Simulation summary

| Formula | Symmetry | Case | Method | Remark | Valence band maximum below the vacuum level [eV] |
|---|---|---|---|---|---|
| Rb₂NiCl₅ (100) | I4mm | 7.0 Å slab | r2SCAN | - | 6.82 |
| ilmenite-type ZnSiO₃ (112̄0) | - | 9.5 Å slab | PBEsol | - | 7.23 |
| Ga₅PSb₄ (100) | Imm2 | 6.3 Å slab | sX-LDA | - | 5.22 |
| VOF₃ | - | neutral vacant oxygen site (Va_O) in a sheet, calculated in a cell of 40 atoms | r2SCAN | doubtful | 7.07 |